Ag3CuTa8F48 in No. 2, (100) face
functional: r2SCAN+D4
surface energy: 0.09 J/m2

Mo2RuB2 in Pnnm, (221) surface
functional: r²SCAN
work function: 4.85 eV

CaScBi in No. 139
functional: GGA-PBEsol
energy of formation: -0.72 eV/atom

Cs3Bi2Cl6F3 in No. 164
functional: HSE
energy of formation: -1.92 eV/atom

V6NiSi in No. 200, (210) face
functional: r²SCAN
work function: 4.23 eV

ScHf6N8 in No. 225, Co at infinite dilution
functional: r²SCAN
heat of solution of Co: 1.18 eV
heat of solution of Co at saturation: 1.22 eV
change of volume by one atom of Co: -5.5 Å³

TiAuAl in No. 194
functional: r²SCAN
calculated band gap: 0.00 eV

Y3MgO in No. 221
functional: r²SCAN
elongation of the equilibrium shape: 1
flatness of the equilibrium shape: 1
share of the equilibrium shape on its main form of face: 41 %
mean surface energy of the equilibrium shape: 1.122 J/m²
formation energy of a 5 nm particle: -1.109 eV per atom
sphericity of the equilibrium shape: 0.96

AgAsO3 in No. 15, neutral vacancy on the oxygen sublattice (V_O), oxygen-rich environment
functional: r²SCAN
defect formation energy: 1.28 eV

Bi4Te3Se3 in No. 160
functional: r2SCAN+D4
energy of formation: -0.37 eV/atom

B in No. 58
functional: r²SCAN
density: 2.57 g/cm³
energy above competing phases: 29 meV/atom
cohesive energy: 6.16 eV/atom
expt.: density 2.52 g/cm³ (γ (orthorhombic)); B (rhombohedral, R-3m): cohesive energy 5.81 eV per atom

Ta2GaN in P63/mmc, dilute Rh solute
functional: r²SCAN
heat of solution of Rh on Ga's site: -0.03 eV
heat of solution of Rh on Ga's site at saturation: 1.49 eV
change of volume by one atom of Rh on Ga's site: 1.1 Å³

Tl2HgSnSe4 in I-42m
functional: a search for surface states (r2SCAN)
remark: may differ on a face or cut of like energy
calculated reach of empty surface states into the gap: 0.00 eV
calculated reach of filled surface states into the gap: 0.00 eV
calculated part of the gap that surface states fill: 0.00 eV

In8Se12S3 in No. 15
functional: r2SCAN+rVV10
volume: 27.2 Å³/atom

FeNi in No. 227
functional: r²SCAN
largest atomic moment: 2.95 μB
magnetisation: 1.89 T
size of the spin polarisation at Fermi level: 51 %
lead of parallel spins over the best other order: 89 meV per magnetic atom
expt.: Fe0.5Ni0.5 (alloy, Fm-3m): ordered moment 2.54 μB (single crystal, for Fe, 300 K, disordered, neutron scattering); FeNi (Fm-3m): saturation magnetisation 1.6 T (nominal composition, typical value)

Ru4Ir3 in R-3m
functional: r²SCAN
volume: 13.8 Å³/atom

InSbTe4 in No. 36
functional: HSE
calculated band gap: 0.48 eV

BaCo2Ge2 in I4/mmm
functional: r²SCAN
volume: 20.2 Å³/atom

Na2Sn4O9 in P-3c1
functional: DD-RSH-CAM with spin-orbit coupling
calculated band gap: 4.87 eV

bixbyite In2O3, (111) face
functional: band alignment in G0W0 (on r2SCAN's bands)
ionisation energy by G0W0 at the most stable face: 8.07 eV
expt.: In2O3 (Ia-3): ionisation energy 8.15 eV

Sc3TlB in Pm-3m, (100) surface
functional: GGA-PBEsol
surface energy: 1.25 J/m2

SbTeSe4 in No. 10
functional: r2SCAN+rVV10
remark: with most of the surface rearranged
elongation of the equilibrium shape: 1.15
flatness of the equilibrium shape: 1.78
share of the equilibrium shape on its main form of face: 39 %
mean surface energy of the equilibrium shape: 0.284 J/m²
formation energy of a 5 nm particle: -0.022 eV per atom
sphericity of the equilibrium shape: 0.86

Ca7Cu16CrS16 in No. 12
functional: r2SCANh
density: 4.56 g/cm³
energy above competing phases: 28 meV/atom

ThFeAl4 in No. 51, (211) face
functional: r²SCAN
surface energy: 1.45 J/m2